In the lab, BiCuOSe (P4/nmm) shows a Young's modulus of 76.5 GPa (298 K) and a Poisson's ratio of 0.25 (298 K). r2SCAN+rVV10 gives BiCuOSe in P4/nmm a modulus of elasticity in shear (isotropic) of 36.7 GPa, a tensile modulus (isotropic) of 97.1 GPa, an orientation-averaged Poisson's ratio of 0.323, an elastic modulus C11 of 162 GPa, an elastic modulus C12 of 69.8 GPa and an elastic modulus C13 of 66.4 GPa.